Calculated properties

We ran HSE06 on AlB3P2Bi2 (Cmm2) (remark: doubtful: it includes the strain energy of another functional's geometry) and found that its ΔHf is 0.40 eV/atom.